Simulation summary

Formula	Symmetry	Method	Elastic Debye temperature θ_D [K]
MgScGe	No. 194	DFT-PBEsol	425.4